## ScRh₄Si₂ in Pnma
r2SCAN meta-GGA results
Drude plasma frequency: 2.11 eV
root mean square (RMS) electron velocity on the Fermi surface: 2.48 ×10⁵ m/s
bulk resistivity × electron mean free path: 29.2 ×10⁻¹⁶ Ω m²
ωp,min: 1.63 eV
largest principal value of ωp: 2.82 eV
resistivity × MFP along the best axis: 17.5 ×10⁻¹⁶ Ω m²

## Zr₂Rh₂Sn in P4/mbm
r2SCAN meta-GGA results
Drude plasma frequency: 3.30 eV
root mean square (RMS) electron velocity on the Fermi surface: 4.11 ×10⁵ m/s
bulk resistivity × electron mean free path: 21.7 ×10⁻¹⁶ Ω m²
ωp,min: 2.65 eV
largest principal value of ωp: 4.32 eV
resistivity × MFP along the best axis: 15.7 ×10⁻¹⁶ Ω m²

## TbPd2Si in Pnma
r2SCAN meta-GGA results
Drude plasma frequency: 2.39 eV
root mean square (RMS) electron velocity on the Fermi surface: 3.35 ×10⁵ m/s
bulk resistivity × electron mean free path: 31.0 ×10⁻¹⁶ Ω m²
ωp,min: 1.84 eV
largest principal value of ωp: 2.82 eV
resistivity × MFP along the best axis: 23.0 ×10⁻¹⁶ Ω m²

## La₂RhPdP₂ in P6̄m2
r2SCAN meta-GGA results
Drude plasma frequency: 3.36 eV
root mean square (RMS) electron velocity on the Fermi surface: 5.87 ×10⁵ m/s
bulk resistivity × electron mean free path: 26.0 ×10⁻¹⁶ Ω m²
ωp,min: 0.82 eV
largest principal value of ωp: 4.07 eV
resistivity × MFP along the best axis: 17.7 ×10⁻¹⁶ Ω m²

## CaMgSn6 in P4/mmm
r2SCAN meta-GGA results
Drude plasma frequency: 5.76 eV
root mean square (RMS) electron velocity on the Fermi surface: 9.52 ×10⁵ m/s
bulk resistivity × electron mean free path: 15.4 ×10⁻¹⁶ Ω m²
ωp,min: 5.73 eV
largest principal value of ωp: 5.81 eV
resistivity × MFP along the best axis: 15.1 ×10⁻¹⁶ Ω m²

## Ti₄InBiN₂ in P6̄m2
r2SCAN meta-GGA results
Drude plasma frequency: 4.15 eV
root mean square (RMS) electron velocity on the Fermi surface: 4.14 ×10⁵ m/s
bulk resistivity × electron mean free path: 12.6 ×10⁻¹⁶ Ω m²
ωp,min: 2.04 eV
largest principal value of ωp: 4.88 eV
resistivity × MFP along the best axis: 9.24 ×10⁻¹⁶ Ω m²

## Ca₂PtSb in P2₁/m
r2SCAN+rVV10 results
Drude plasma frequency: 2.73 eV
root mean square (RMS) electron velocity on the Fermi surface: 3.44 ×10⁵ m/s
bulk resistivity × electron mean free path: 24.6 ×10⁻¹⁶ Ω m²
ωp,min: 1.36 eV
largest principal value of ωp: 3.83 eV
resistivity × MFP along the best axis: 13.7 ×10⁻¹⁶ Ω m²

## Ca3Cu7Al2 in R-3m
r2SCAN meta-GGA results
Drude plasma frequency: 3.99 eV
root mean square (RMS) electron velocity on the Fermi surface: 5.18 ×10⁵ m/s
bulk resistivity × electron mean free path: 18.0 ×10⁻¹⁶ Ω m²
ωp,min: 3.80 eV
largest principal value of ωp: 4.34 eV
resistivity × MFP along the best axis: 15.3 ×10⁻¹⁶ Ω m²